First-principles data

According to transition-state theory on HSE06-D3(BJ)//r2SCAN+rVV10, the reaction phenol → OPh* + H* (by O-H scission, opening one of the surface's Si-O bonds) on non-crystalline SiO2 with 4.1 surface OH groups per square nanometer (1.45 nm² cell, gas at 10 Pa) (remark: r2SCAN+rVV10 missed its lab check on sticking probabilities; a lower path may exist; one patch of a glass that a learned potential made; the adsorbed and transition states count from slightly different forms of the surface; the slab has a lower form; with estimated vibrations) has a log10 k_fwd (k_fwd in s⁻¹, adsorbed reactant) at 250 °C of -2.2.
According to transition-state theory on ωB97M-V//r2SCAN+rVV10, the reaction N-H* + PH3 → N-PH2* + H2 on NH2/NH-terminated amorphous Si3N4 (4.3 NH2/nm², 4.3 NH/nm²) (1.16 nm² cell, gas at 10 Pa) (remark: r2SCAN+rVV10 missed its lab check on sticking probabilities; its edge-sharing tetrahedra may be unusually reactive; one patch of a glass that a learned potential made; the slab has a lower form) has a log10 k_fwd (k_fwd in s⁻¹, adsorbed reactant) at 250 °C of -12.6.
At the transition-state theory on rev-vdW-DF2//r2SCAN+rVV10 level, the reaction Hf(NMe2)4 → Hf(NMe2)3* + NMe2* (Hf(NMe2)4 = tetrakis(dimethylamido)hafnium) at a full inhibitor layer of pyridine (bound by pyridine → C5H4N* + ½ H2; 4.7 per nm²) on bare W(110) slab (1.48 nm² cell, gas at 10 Pa) (remark: not checked against measurements; a higher saddle may lie on the way; an unconfirmed saddle; the inhibitors move aside, over an unknown barrier; with estimated vibrations) shows a log10 k_fwd (k_fwd in s⁻¹, adsorbed reactant) at 250 °C of -23.4.
According to transition-state theory on optB88-vdW//r2SCAN+rVV10, the reaction SiMe2(nBu)(NMe2) → SiMe2(nBu)* + NMe2* (SiMe2(nBu)(NMe2) = butyl(dimethylamino)dimethylsilane) on non-crystalline Al2O3 with 7.2 surface OH groups per square nanometer (2.22 nm² cell, gas at 10 Pa) (remark: r2SCAN+rVV10 missed its lab check on sticking probabilities; one patch of a glass that a learned potential made; the slab has a lower form; with estimated vibrations) has a log10 k_fwd (k_fwd in s⁻¹, adsorbed reactant) at 250 °C of -2.7.